DFT results

crystal & case & functional & remark & quadrupole coupling C_Q of ¹⁷O [MHz] & field-gradient asymmetry η \\
\hline
InGaZnO$_{4}$ (amorphous, quench rate = 3 K/ps) & O atom (bonded to 1 In, 1 Ga and 2 Zn; 2.49 Å from the defect) at an O vacancy holding two H (charge +2; as one H on metal and a hydroxyl; the missing O was bonded to 3 Ga; nearest metals Ga at 1.6 Å, Ga at 2.1 Å, Ga at 2.7 Å, Ga at 2.9 Å and In at 3.4 Å) & r2SCAN & such values missed their lab check; a learned potential made the glass; includes a lasting rearrangement of the glass & -3.62 & 0.51 \\